| formula | system | theory | remark | adsorption energy (negative if bound) [eV] |
|---|---|---|---|---|
| AlMe2(OiPr) adsorbed on Si(100)-(2×1), with one OH and one H on each dimer, and every OH on the same side of the row | adsorbed without dissociation, 0.85/nm² | RPBE-D3//r2SCAN+rVV10 | not checked against measurements; counts from the monomer, though the vapour can be largely dimers | -1.40 |
| HfCl$_4$ on the hydroxylated (0001) face of alpha-phase Al$_2$O$_3$ bearing 15.3 bridging OH nm⁻² | adsorbed without dissociation, 0.73/nm² | RPA+rSE@PBEsol//r2SCAN+rVV10 | not checked against measurements | -2.64 |